crystal  symmetry  system  method  remark  Be site-projected magnetic moment inside the PAW augmentation sphere, defect charge +3 [μB]
HfZrO4  P21  Be on Zr's site, an ordered alloy  DFT-r2SCAN  this charge state isn't settled  0.00